Computed values

At the HSE06//r2SCAN+rVV10 level, the removal of one surface atom as SiBr(g) on H-terminated Si(111) surface, one H atop each top Si atom, after Br substitution of 7.8 H nm⁻² (surface area of 1.15 nm² per cell) (remark: not checked against measurements; an upper bound) shows a lowest removal energy found among the sites, with any ligands supplied by the surface of 5.94 eV.

At the HSE06 level, a Hf atom (bonded to 7 O at 2.08 to 2.29 Å; 4.8 Å into the amorphous HfO2 from the interface) in a stack of amorphous HfO2/amorphous InGa3Zn2O8 heterostructure (remark: one small model of the interface) shows a ground-state IAO charge of Hf of 1.56 e.

At the r2SCAN with semicore states level, an O atom (bonded to 3 In at 2.07 to 2.18 Å) in amorphous In-Ga-O with In:Ga = 3:1 (defect-free, melt-quenched sample 2) (remark: such values missed their lab check; a learned potential made the glass) shows a ¹⁷O NMR quadrupolar coupling parameter C_Q of 2.79 MHz.

According to HSE06, a vacancy of S beside a vacancy of S across the layer in free-standing monolayer 1T-ZrS2 (remark: the same atoms are lower as another defect; the spin is unsure; a carrier spreads over the cell; such sites, shapes and spins missed their lab check) has a net magnetic moment from spin at q = +2 of 2 μB, a net magnetic moment from spin at q = +1 of 3 μB and a net magnetic moment from spin at q = 0 of 4 μB.

At the r2SCAN level, a Ga atom (bonded to 5 O; 2.83 Å from the defect) at interstitial H (charge -1; as H on metal; nearest metals Ga at 1.6 Å, Ga at 2.5 Å, Ga at 2.6 Å, Ga at 2.8 Å and Ga at 3.7 Å) in amorphous Ga2O3 (a-Ga2O3) (remark: such values missed their lab check; a learned potential made the glass; usually not the lowest form at this charge; includes a lasting rearrangement of the glass; the sign means little, as η is near 1) shows a ⁷¹Ga QCC (C_Q) of 19.6 MHz and an electric-field-gradient (EFG) asymmetry η of 0.98.

At the r2SCAN level, the V_{O} defect in tetragonal SnO (charge +2, atom: Sn with 3 O at 2.12 to 2.18 Å, 2.4 Å from the defect) shows a Sn Bader charge q (ground state) of 1.26 e and a defect-induced change in the Bader charge on tin of -0.06 e.

At the r2SCAN ΔSCF on r2SCAN+rVV10 geometries level, a surface O atom (bonded to 5 La; 3.2 Å below the surface's top heavy atom; one of 4 alike) of hydroxylated hexagonal La2O3(0001), with 10.0 OH per nm² (remark: its lab check passed, but had no case like this; one of several forms of this termination; the surface is metastable, as it has a lower form; the substrate's O line converged slowly) shows an O 1s initial-state shift vs. the substrate line of -0.18 eV.

According to r2SCAN, the P_{Ni} defect in B2 NiAl (remark: not checked against measurements) has a principal value of the isotropic elastic dipole tensor, P (positive = expansive) of 5.5 eV.

At the G0W0 from r2SCAN + r2SCAN relaxation energies level, the Ti_{i} defect in cubic BN (remark: a lower state may be missing; less sure for a partly filled d or f shell; an unsure finite-size correction; the host's gap may be too narrow; not converged with the cell's size; not checked against measurements) shows a (+4/+2) transition level above the valence band of 1.47 eV.

According to PBE0-D3(BJ)//ωB97X-D3(BJ), the EI fragmentation CoCl + e⁻ → Cl⁺ + Co + 2e⁻ in the gas phase (remark: not checked against measurements; the double hybrid and the other functionals disagree) has a reaction threshold energy from thermochemistry at 0 K of 16.85 eV.

According to PBEsol (partly with r2SCAN force constants) + T-matrix, the Gd_{Al} defect in AlN (neutral charge state) (remark: not checked against measurements) has a resonance frequency for phonon scattering of 2.8 THz.

At the r2SCAN on HSE06 geometries level, the Si_{i} defect in β-Si3N4 in P6_3/m, no. 176 (charge +3, spin 1/2, about Cs symmetry, nucleus: Si with 4 N at 1.64 to 1.81 Å and 2 Si at 2.44 to 2.46 Å, part of the defect, 2.46 Å from the atom with the most spin) shows a ∫(ρ↑ − ρ↓) dV over the atom's Voronoi cell of 0.004 electrons.

At the RPBE on rescaled r2SCAN geometries level, a freestanding 0.76-nm-thick (100)-oriented thin film of Rh in Fm-3m, no. 225 (4 layers of atoms, upper face decorated with ordered hydrogen adatoms at an areal density of 6.9 nm⁻²) (remark: this method missed its lab check on elements' work functions) shows a WF (avg. of top and bottom faces) of 5.10 eV.

At the HSE06 on r2SCAN geometries level, an O atom (bonded to 1 In, 1 Ga and 2 Zn; 2.99 Å from the defect) at interstitial H (charge -1; as H on metal; nearest metals Ga at 1.6 Å, Zn at 2.1 Å, In at 2.7 Å, Zn at 3.2 Å and Ga at 3.3 Å) in amorphous multicomponent oxide with In, Ga and Zn cations in a mole ratio of 1:3:6 (remark: such values missed their lab check; a learned potential made the glass; usually not the lowest form at this charge; includes a lasting rearrangement of the glass) shows a ¹⁷O NMR quadrupolar coupling parameter C_Q of -3.68 MHz.

At the r2SCAN+rVV10 level, a free-standing (-101) film of 8 cation layers cut from monoclinic (P21/c) HfO2 (with 1 × (3 O replaced by 2 N) on each face per 35 Å² cell) (remark: not checked against measurements) shows a deviation of the cation interplanar spacing d_1,2 from its bulk value (planes indexed from the surface, averaged over the two film surfaces) of -19.2 %, a deviation of the cation interplanar spacing d_2,3 from its bulk value (planes indexed from the surface, averaged over the two film surfaces) of -2.7 %, a deviation of the cation interplanar spacing d_3,4 from its bulk value (planes indexed from the surface, averaged over the two film surfaces) of 4.4 % and a deviation of the cation interplanar spacing d_4,5 from its bulk value (planes indexed from the surface, averaged over the two film surfaces) of -0.3 %.

At the rev-vdW-DF2 level, the reaction Ti(HCl)(NH2)Cl* → Ti(NH2)Cl* + HCl* on N/Ti-terminated TiN(100) (remark: this method missed its lab check; freeing the products takes more than this barrier; a reactant or product has no intact minimum; further bonds break past the saddle) shows an activation energy (E_a) relative to the adsorbed reactant state of 0.03 eV.